DFT results

Within HSE06 on r2SCAN geometries, a Ga atom (bonded to 4 O; 3.11 Å from the defect) at interstitial H (charge -1; as H on metal; nearest metals Ga at 1.6 Å, Zn at 1.8 Å, Zn at 2.9 Å, Ga at 3.1 Å and Zn at 3.5 Å) in amorphous InGaZnO4 (remark: such values missed their lab check; a learned potential made the glass; usually not the lowest form at this charge; includes a lasting rearrangement of the glass) is found to have a quadrupole interaction constant C_Q of the ⁷¹Ga nucleus of 28.2 MHz.
A Ga atom (bonded to 4 O at 1.83 to 1.90 Å) (the higher in coupling of 2 such) in amorphous Ga2O3 (defect-free, quenched sample 1) was studied in r2SCAN with semicore states (remark: such values missed their lab check; a learned potential made the glass), where its quadrupole interaction constant C_Q of the ⁷¹Ga nucleus equals -22.2 MHz.